Relaxed structures from a DFT study of interstitial N at the Frank partial of vacancy type in Si (Fd-3m)

They can include metastable forms and reference structures, such as a clean host or a free molecule. Learned potentials proposed many of the starting structures, and made any amorphous part.

The defect in the dipole's cell (NSi616, charge +3), relaxed in r2SCAN:
617
Lattice="21.269 -20.057 -2.2998 19.0102 20.057 1.6686 0 0 15.3992" pbc="T T T"
Si 34.028 -6.057 -0.557
Si 34.034 -3.662 -0.562
Si 36.267 -2.798 -0.586
Si 31.848 -7.049 -0.516
Si 29.574 -3.216 -0.501
Si 23.024 -11.038 -0.36
Si 29.71 -10.602 -0.435
Si 25.253 -10.177 -0.39
Si 25.283 -7.821 -0.396
Si 20.736 -7.303 -0.363
Si 27.477 -6.841 -0.434
Si 20.724 -4.993 -0.371
Si 27.499 -4.478 -0.427
Si 16.336 -4.167 -0.352
Si 22.926 -4.227 -0.387
Si 22.742 -1.945 -0.386
Si 18.607 -1.141 -0.391
Si 24.848 -1.123 -0.402
Si 18.432 -17.278 -0.309
Si 20.706 -16.526 -0.325
Si 20.737 -14.174 -0.325
Si 22.993 -13.391 -0.35
Si 16.194 -13.313 -0.28
Si 16.201 -10.95 -0.281
Si 18.482 -10.337 -0.32
Si 18.495 -8.015 -0.337
Si 14.017 -6.876 -0.288
Si 14.028 -4.54 -0.332
Si 29.488 -0.778 -0.297
Si 26.985 1.51 -0.261
Si 11.762 -9.706 -0.179
Si 11.725 -7.318 -0.152
Si 7.353 -6.051 -0.072
Si 7.383 -3.634 -0.031
Si 9.653 -2.884 -0.04
Si 0.558 0.39 0.044
Si 2.809 -0.381 0.06
Si 7.304 0.439 0.141
Si 9.539 -0.349 0.246
Si 27.733 -0.12 1.205
Si 13.173 -1.365 1.267
Si 33.058 -0.455 1.332
Si 39.685 -0.381 1.327
Si 30.892 0.396 1.302
Si 37.432 0.392 1.317
Si 30.72 -6.329 1.427
Si 30.731 -3.898 1.431
Si 32.918 -2.888 1.375
Si 15.451 -1.14 1.414
Si 30.655 2.93 1.424
Si 32.911 3.676 1.405
Si 32.931 6.093 1.435
Si 26.367 -13.261 1.547
Si 26.396 -10.885 1.533
Si 28.576 -9.887 1.498
Si 28.613 -7.498 1.494
Si 24.112 -7.17 1.534
Si 24.099 -4.849 1.535
Si 26.287 -3.94 1.496
Si 19.645 -1.916 1.535
Si 26.026 -1.665 1.503
Si 15.428 1.129 1.52
Si 28.559 7.364 1.514
Si 28.521 9.752 1.537
Si 21.856 -17.286 1.598
Si 24.114 -16.491 1.584
Si 17.322 -14.119 1.638
Si 24.138 -14.127 1.573
Si 19.596 -13.423 1.607
Si 19.62 -11.082 1.601
Si 21.873 -10.327 1.571
Si 21.887 -7.995 1.56
Si 15.107 -7.74 1.632
Si 17.398 -7.236 1.593
Si 17.418 -4.932 1.573
Si 19.643 -4.228 1.56
Si 12.958 -3.652 1.592
Si 21.802 -1.157 1.574
Si 21.758 1.147 1.638
Si 17.539 1.942 1.584
Si 23.964 4.179 1.635
Si 26.271 6.906 1.62
Si 21.786 8.034 1.65
Si 24.078 10.981 1.623
Si 24.089 13.343 1.637
Si 12.839 -10.632 1.729
Si 15.115 -10.086 1.652
Si 23.921 1.898 1.698
Si 17.357 4.225 1.673
Si 12.767 4.414 1.742
Si 26.265 4.568 1.668
Si 19.559 4.997 1.656
Si 19.547 7.309 1.674
Si 14.986 7.799 1.719
Si 15.02 10.162 1.73
Si 21.798 10.356 1.655
Si 17.246 11.036 1.697
Si 17.276 13.391 1.704
Si 19.53 14.182 1.678
Si 19.557 16.535 1.691
Si 21.828 17.291 1.677
Si 8.409 -6.992 1.838
Si 10.655 -6.363 1.797
Si 10.653 -3.945 1.843
Si 12.797 6.794 1.764
Si 10.557 10.598 1.79
Si 3.969 -3.549 1.925
Si 6.239 -2.801 1.911
Si 10.684 3.141 1.938
Si 6.224 3.658 1.945
Si 6.236 6.052 1.919
Si 8.415 7.051 1.887
Si 6.186 -0.388 2.04
Si 3.947 0.407 1.996
Si 3.989 2.8 1.958
Si 10.554 0.677 2.228
N 28.283 0.309 2.804
Si 12.6 -0.118 3.136
Si 29.778 -0.521 3.198
Si 31.865 -7.068 3.336
Si 34.04 -6.061 3.298
Si 34.059 -3.666 3.293
Si 29.563 -3.075 3.32
Si 36.287 -2.795 3.27
Si 36.353 -0.398 3.264
Si 34.14 0.412 3.258
Si 34.044 2.829 3.32
Si 36.309 3.573 3.297
Si 29.713 -10.605 3.416
Si 27.476 -6.788 3.421
Si 27.5 -4.402 3.427
Si 16.461 -1.892 3.353
Si 18.612 -1.141 3.443
Si 14.219 1.582 3.438
Si 29.666 3.988 3.379
Si 29.641 6.407 3.411
Si 31.882 7.036 3.375
Si 18.443 -17.274 3.549
Si 20.713 -16.522 3.529
Si 20.742 -14.169 3.528
Si 22.997 -13.385 3.502
Si 23.028 -11.031 3.492
Si 18.486 -10.333 3.532
Si 25.257 -10.163 3.462
Si 18.501 -8.009 3.516
Si 25.288 -7.802 3.456
Si 20.743 -7.295 3.491
Si 20.737 -4.982 3.484
Si 14.03 -4.54 3.518
Si 16.337 -4.166 3.497
Si 22.944 -4.216 3.473
Si 22.842 -1.926 3.497
Si 24.983 -1.138 3.519
Si 18.57 1.164 3.501
Si 20.722 1.926 3.549
Si 25.181 7.775 3.543
Si 25.171 10.121 3.539
Si 27.446 10.677 3.476
Si 16.196 -13.311 3.571
Si 16.204 -10.947 3.571
Si 14.018 -6.876 3.562
Si 25.032 1.122 3.588
Si 27.374 3.627 3.569
Si 13.972 3.87 3.641
Si 20.662 4.237 3.572
Si 16.161 4.816 3.608
Si 22.882 4.949 3.559
Si 16.158 7.147 3.635
Si 22.894 7.254 3.565
Si 18.383 7.991 3.604
Si 18.401 10.327 3.615
Si 20.653 11.096 3.585
Si 20.679 13.438 3.596
Si 16.129 14.131 3.633
Si 22.953 14.144 3.569
Si 16.15 16.497 3.636
Si 18.406 17.297 3.619
Si 11.763 -9.707 3.67
Si 11.725 -7.318 3.697
Si 11.659 7.487 3.701
Si 11.698 9.879 3.705
Si 13.877 10.879 3.662
Si 13.905 13.257 3.663
Si 7.352 -6.05 3.778
Si 7.382 -3.633 3.819
Si 9.651 -2.884 3.81
Si 9.554 6.318 3.81
Si 2.807 -0.38 3.909
Si 0.556 0.392 3.895
Si 27.345 1.295 3.903
Si 7.358 2.874 3.873
Si 9.54 3.889 3.857
Si 7.298 0.439 3.991
Si 9.534 -0.35 4.096
Si 13.182 -1.367 5.114
Si 33.029 -0.437 5.15
Si 30.837 0.405 5.129
Si 30.728 -3.887 5.213
Si 32.916 -2.876 5.21
Si 39.71 -0.382 5.196
Si 37.473 0.396 5.196
Si 28.575 -9.882 5.343
Si 28.613 -7.491 5.333
Si 30.718 -6.32 5.253
Si 15.462 -1.14 5.261
Si 30.651 2.935 5.287
Si 32.913 3.675 5.262
Si 32.933 6.093 5.287
Si 24.114 -16.492 5.437
Si 24.138 -14.127 5.425
Si 26.367 -13.26 5.397
Si 26.396 -10.883 5.382
Si 21.876 -10.319 5.421
Si 21.897 -7.985 5.413
Si 17.396 -7.237 5.443
Si 24.123 -7.147 5.388
Si 17.416 -4.933 5.422
Si 24.123 -4.819 5.395
Si 19.64 -4.228 5.41
Si 26.312 -3.878 5.382
Si 12.959 -3.652 5.441
Si 19.637 -1.917 5.371
Si 21.791 -1.158 5.409
Si 15.434 1.129 5.362
Si 17.547 1.941 5.418
Si 28.564 7.358 5.354
Si 28.523 9.748 5.383
Si 21.855 -17.287 5.454
Si 17.321 -14.12 5.49
Si 19.596 -13.422 5.458
Si 19.623 -11.079 5.452
Si 15.112 -10.089 5.502
Si 15.105 -7.742 5.483
Si 26.119 -1.583 5.504
Si 21.78 1.146 5.458
Si 23.952 1.885 5.492
Si 17.358 4.224 5.518
Si 23.971 4.168 5.47
Si 26.274 4.551 5.471
Si 19.559 4.997 5.499
Si 26.277 6.895 5.451
Si 19.546 7.308 5.52
Si 21.786 8.032 5.492
Si 21.798 10.355 5.501
Si 17.246 11.038 5.545
Si 24.076 10.984 5.468
Si 24.087 13.346 5.485
Si 19.53 14.184 5.527
Si 19.557 16.537 5.541
Si 21.828 17.292 5.526
Si 12.836 -10.635 5.579
Si 10.655 -6.362 5.646
Si 12.766 4.415 5.59
Si 12.796 6.795 5.612
Si 14.985 7.801 5.568
Si 15.02 10.163 5.579
Si 10.564 10.586 5.642
Si 17.276 13.393 5.553
Si 8.409 -6.991 5.685
Si 10.654 -3.944 5.692
Si 8.415 7.049 5.738
Si 3.967 -3.548 5.776
Si 6.237 -2.801 5.762
Si 3.986 2.8 5.81
Si 10.684 3.141 5.787
Si 6.223 3.657 5.796
Si 6.236 6.051 5.77
Si 6.181 -0.388 5.893
Si 27.734 0.104 5.939
Si 3.938 0.406 5.852
Si 10.554 0.677 6.074
Si 29.744 -0.679 6.912
Si 12.6 -0.117 6.977
Si 34.035 -6.055 7.144
Si 34.047 -3.659 7.136
Si 29.602 -3.153 7.143
Si 36.279 -2.794 7.117
Si 36.327 -0.398 7.11
Si 34.103 0.406 7.097
Si 36.305 3.571 7.149
Si 31.858 -7.056 7.174
Si 16.47 -1.891 7.202
Si 34.038 2.825 7.173
Si 29.628 3.993 7.227
Si 31.873 7.033 7.224
Si 23.026 -11.034 7.342
Si 29.712 -10.601 7.261
Si 25.256 -10.165 7.311
Si 25.291 -7.805 7.305
Si 20.736 -7.301 7.34
Si 27.482 -6.805 7.272
Si 20.728 -4.99 7.334
Si 27.517 -4.428 7.282
Si 16.338 -4.165 7.346
Si 22.929 -4.221 7.324
Si 18.623 -1.141 7.293
Si 18.574 1.164 7.335
Si 14.218 1.584 7.277
Si 29.627 6.41 7.263
Si 27.445 10.678 7.322
Si 18.427 -17.279 7.403
Si 20.703 -16.527 7.382
Si 20.736 -14.173 7.379
Si 22.993 -13.388 7.352
Si 16.185 -13.319 7.42
Si 16.198 -10.955 7.421
Si 18.479 -10.339 7.381
Si 18.495 -8.016 7.365
Si 14.018 -6.875 7.412
Si 14.03 -4.539 7.368
Si 22.757 -1.938 7.359
Si 24.861 -1.113 7.39
Si 20.726 1.927 7.37
Si 27.323 3.691 7.417
Si 20.659 4.237 7.414
Si 22.878 4.948 7.394
Si 22.893 7.253 7.406
Si 25.178 7.778 7.373
Si 18.382 7.993 7.45
Si 25.17 10.123 7.379
Si 20.652 11.098 7.431
Si 20.677 13.439 7.446
Si 22.952 14.146 7.418
Si 11.76 -9.705 7.519
Si 11.725 -7.317 7.547
Si 24.835 1.154 7.502
Si 13.972 3.871 7.488
Si 16.161 4.818 7.453
Si 16.157 7.148 7.482
Si 18.4 10.329 7.463
Si 13.88 10.876 7.515
Si 13.91 13.254 7.518
Si 16.134 14.129 7.486
Si 16.158 16.494 7.492
Si 18.412 17.296 7.474
Si 7.353 -6.05 7.626
Si 11.662 7.484 7.553
Si 11.703 9.874 7.558
Si 7.383 -3.633 7.668
Si 9.652 -2.883 7.659
Si 27.101 1.406 7.733
Si 7.36 2.873 7.723
Si 9.543 3.887 7.708
Si 9.556 6.317 7.66
Si 2.803 -0.381 7.774
Si 0.551 0.391 7.769
Si 7.303 0.439 7.841
Si 9.539 -0.349 7.946
Si 30.72 0.382 8.881
Si 13.176 -1.363 8.958
Si 32.943 -0.43 8.977
Si 30.718 -6.331 9.104
Si 30.734 -3.9 9.072
Si 32.904 -2.871 9.056
Si 15.454 -1.138 9.101
Si 39.667 -0.382 9.061
Si 37.403 0.391 9.068
Si 30.615 2.925 9.116
Si 32.885 3.664 9.105
Si 32.92 6.084 9.135
Si 26.367 -13.262 9.246
Si 26.396 -10.886 9.231
Si 28.577 -9.891 9.193
Si 28.615 -7.504 9.184
Si 24.12 -7.149 9.234
Si 24.12 -4.821 9.239
Si 26.308 -3.874 9.217
Si 19.62 -1.921 9.238
Si 15.43 1.131 9.201
Si 17.539 1.945 9.25
Si 28.551 7.37 9.202
Si 28.52 9.755 9.232
Si 21.857 -17.288 9.3
Si 24.115 -16.492 9.285
Si 17.307 -14.129 9.339
Si 24.139 -14.128 9.273
Si 19.586 -13.428 9.307
Si 19.617 -11.085 9.301
Si 21.872 -10.323 9.27
Si 21.893 -7.988 9.261
Si 15.102 -7.745 9.332
Si 17.393 -7.24 9.293
Si 17.412 -4.937 9.272
Si 19.634 -4.23 9.261
Si 12.958 -3.65 9.29
Si 26.054 -1.584 9.322
Si 21.767 -1.154 9.289
Si 21.678 1.148 9.33
Si 23.937 4.196 9.331
Si 26.233 4.609 9.311
Si 19.557 5.001 9.343
Si 26.257 6.935 9.3
Si 21.784 8.036 9.334
Si 21.797 10.358 9.347
Si 24.076 10.985 9.313
Si 24.088 13.346 9.332
Si 12.833 -10.637 9.428
Si 15.108 -10.091 9.352
Si 23.812 1.923 9.391
Si 17.357 4.227 9.365
Si 12.77 4.412 9.441
Si 19.545 7.312 9.365
Si 14.988 7.799 9.42
Si 15.021 10.161 9.433
Si 17.248 11.036 9.398
Si 17.276 13.392 9.408
Si 19.53 14.182 9.38
Si 19.556 16.535 9.397
Si 21.828 17.291 9.381
Si 8.409 -6.99 9.536
Si 10.654 -6.362 9.496
Si 10.653 -3.944 9.541
Si 12.799 6.793 9.464
Si 10.562 10.594 9.487
Si 3.97 -3.553 9.627
Si 6.24 -2.802 9.612
Si 10.688 3.14 9.637
Si 6.226 3.658 9.646
Si 6.238 6.052 9.619
Si 8.416 7.051 9.585
Si 6.189 -0.39 9.742
Si 27.665 0.112 9.655
Si 3.951 0.406 9.701
Si 3.99 2.8 9.66
Si 10.562 0.676 9.927
Si 29.641 -0.684 10.7
Si 12.611 -0.117 10.832
Si 31.852 -7.056 11.031
Si 34.024 -6.05 10.998
Si 34.026 -3.65 10.99
Si 29.574 -3.155 10.984
Si 36.258 -2.794 10.974
Si 36.218 -0.399 10.99
Si 33.93 0.4 10.985
Si 33.998 2.819 11.026
Si 36.28 3.56 10.999
Si 29.714 -10.609 11.111
Si 27.477 -6.815 11.115
Si 27.505 -4.439 11.12
Si 16.438 -1.895 11.05
Si 18.581 -1.138 11.14
Si 14.234 1.582 11.132
Si 29.602 4.006 11.058
Si 29.618 6.42 11.107
Si 31.866 7.031 11.071
Si 18.43 -17.28 11.243
Si 20.704 -16.526 11.226
Si 20.736 -14.174 11.225
Si 22.993 -13.389 11.2
Si 23.025 -11.036 11.19
Si 18.476 -10.343 11.23
Si 25.254 -10.169 11.159
Si 18.493 -8.019 11.215
Si 25.286 -7.811 11.151
Si 20.735 -7.303 11.19
Si 20.725 -4.994 11.183
Si 14.025 -4.543 11.216
Si 16.33 -4.169 11.195
Si 22.929 -4.226 11.171
Si 22.773 -1.944 11.221
Si 18.51 1.165 11.191
Si 20.643 1.941 11.231
Si 27.293 3.74 11.233
Si 25.166 7.798 11.229
Si 25.166 10.136 11.233
Si 27.443 10.68 11.174
Si 16.176 -13.325 11.27
Si 16.192 -10.959 11.269
Si 14.014 -6.877 11.261
Si 24.888 -1.123 11.258
Si 24.774 1.143 11.336
Si 13.976 3.868 11.34
Si 20.643 4.25 11.268
Si 16.164 4.813 11.306
Si 22.858 4.976 11.253
Si 16.161 7.144 11.334
Si 22.88 7.274 11.26
Si 18.386 7.989 11.302
Si 18.403 10.324 11.315
Si 20.655 11.093 11.283
Si 20.68 13.434 11.297
Si 16.127 14.132 11.338
Si 22.955 14.14 11.269
Si 16.144 16.499 11.345
Si 18.401 17.295 11.327
Si 11.758 -9.707 11.369
Si 11.722 -7.319 11.396
Si 27.036 1.458 11.422
Si 11.662 7.488 11.402
Si 11.699 9.88 11.406
Si 13.877 10.881 11.365
Si 13.901 13.261 11.368
Si 7.354 -6.051 11.478
Si 7.385 -3.634 11.519
Si 9.654 -2.884 11.509
Si 9.557 6.317 11.507
Si 2.81 -0.383 11.614
Si 0.559 0.39 11.604
Si 7.362 2.873 11.572
Si 9.544 3.888 11.556
Si 7.306 0.438 11.69
Si 9.542 -0.35 11.795
Si 13.178 -1.364 12.817
Si 30.361 0.426 12.782
Si 30.703 -3.893 12.932
Si 32.869 -2.886 12.923
Si 32.735 -0.455 12.909
Si 39.682 -0.385 12.885
Si 37.427 0.391 12.878
Si 28.576 -9.899 13.039
Si 28.609 -7.515 13.029
Si 30.701 -6.328 12.958
Si 15.457 -1.14 12.966
Si 30.559 2.961 12.972
Si 32.86 3.655 12.959
Si 32.906 6.08 12.986
Si 21.855 -17.288 13.146
Si 24.114 -16.493 13.133
Si 24.138 -14.13 13.121
Si 26.366 -13.265 13.094
Si 19.62 -11.082 13.149
Si 26.394 -10.89 13.079
Si 21.876 -10.32 13.119
Si 21.898 -7.984 13.109
Si 17.39 -7.242 13.141
Si 24.128 -7.145 13.083
Si 17.407 -4.94 13.12
Si 24.127 -4.813 13.086
Si 19.628 -4.233 13.107
Si 26.329 -3.872 13.064
Si 12.959 -3.65 13.141
Si 19.583 -1.925 13.073
Si 26.178 -1.563 13.144
Si 21.719 -1.152 13.109
Si 15.431 1.129 13.071
Si 17.541 1.943 13.135
Si 26.252 6.943 13.147
Si 28.55 7.365 13.057
Si 28.519 9.752 13.084
Si 17.314 -14.125 13.185
Si 19.591 -13.425 13.154
Si 15.108 -10.091 13.201
Si 15.1 -7.746 13.181
Si 21.627 1.151 13.16
Si 23.746 1.943 13.203
Si 17.356 4.225 13.223
Si 23.932 4.21 13.175
Si 26.231 4.619 13.163
Si 19.556 5 13.206
Si 19.546 7.31 13.224
Si 21.784 8.036 13.199
Si 21.798 10.357 13.204
Si 17.247 11.034 13.246
Si 24.078 10.982 13.173
Si 24.09 13.344 13.187
Si 19.531 14.18 13.228
Si 19.556 16.532 13.243
Si 21.828 17.289 13.228
Si 12.833 -10.635 13.278
Si 10.655 -6.363 13.346
Si 27.752 0.265 13.338
Si 12.769 4.413 13.29
Si 12.798 6.794 13.313
Si 14.988 7.798 13.269
Si 15.02 10.161 13.28
Si 10.559 10.593 13.34
Si 17.276 13.389 13.254
Si 8.409 -6.992 13.387
Si 10.654 -3.945 13.392
Si 8.417 7.046 13.434
Si 3.97 -3.551 13.476
Si 6.24 -2.802 13.461
Si 3.951 0.405 13.547
Si 3.99 2.799 13.508
Si 10.686 3.142 13.487
Si 6.226 3.657 13.494
Si 6.238 6.049 13.467
Si 6.19 -0.389 13.59
Si 10.556 0.678 13.776
Si 12.6 -0.118 14.685
Si 36.276 -0.403 14.778
Si 34.02 0.4 14.763
Si 36.293 3.565 14.84
Si 16.457 -1.893 14.912
Si 34.018 2.82 14.862
Si 29.617 3.999 14.947
Si 31.869 7.034 14.925
Si 14.22 1.582 14.989
Si 29.623 6.417 14.967
Si 27.445 10.677 15.026
Si 24.745 1.147 15.094
Si 18.553 1.164 15.066
Si 20.7 1.93 15.121
Si 27.301 3.778 15.096
Si 20.656 4.24 15.126
Si 22.874 4.959 15.118
Si 22.89 7.261 15.12
Si 25.178 7.776 15.097
Si 25.171 10.121 15.091
Si 20.654 11.095 15.136
Si 20.679 13.436 15.147
Si 22.954 14.142 15.12
Si 13.973 3.87 15.191
Si 16.162 4.816 15.159
Si 16.159 7.146 15.185
Si 18.384 7.991 15.155
Si 18.402 10.326 15.166
Si 13.876 10.879 15.212
Si 13.902 13.258 15.213
Si 16.128 14.128 15.184
Si 16.146 16.494 15.188
Si 18.403 17.293 15.171
Si 11.661 7.488 15.252
Si 11.697 9.88 15.257
Si 7.36 2.874 15.422
Si 9.543 3.889 15.407
Si 9.556 6.319 15.36
